Calculated properties

crystal	system	method	result
wz-ZnO:Na,Y with 16.7% Na and 16.7% Y as percentages of all cation sites	stress-free, one quasi-random Zn32Na8Y8O48 cell	r2SCAN+rVV10	ECN(Zn) 3.9; d_mean(Zn), bond length 1.976 angstrom; ECN(Na) 4.0; d_mean(Na), bond length 2.237 angstrom; ECN(Y) 4.5; d_mean(Y), bond length 2.188 angstrom
h-BN-like Zn0.67Mg0.33O with 12.5% In and 6.25% compensating vacancies on the cation sublattice, constrained to be planar	stress-free, one quasi-random Zn23Mg16In6O48 cell	r2SCAN+rVV10	ECN(Zn) 4.5; d_mean(Zn), bond length 2.033 angstrom; ECN(Mg) 4.6; d_mean(Mg), bond length 2.026 angstrom; ECN(In) 4.7; d_mean(In), bond length 2.102 angstrom